Computed values

Hf3SnO8 (C2/c) | r²SCAN, of the electrons alone, at long wavelengths | optical anisotropy Δn 0.070 | real part of the refractive index 2.075
Ba2HfZrO6 (Fm-3m) | r²SCAN, of the electrons alone, at long wavelengths | optical anisotropy Δn 0.000 | real part of the refractive index 2.100
Hf₂ThO₆ (C2/c, #15) | HSE06, of the electrons alone, at long wavelengths | optical anisotropy Δn 0.069 | real part of the refractive index 1.999
ZrMgGd₂O₆ (P2₁/c, #14) | HSE06, of the electrons alone, at long wavelengths | optical anisotropy Δn 0.055 | real part of the refractive index 2.001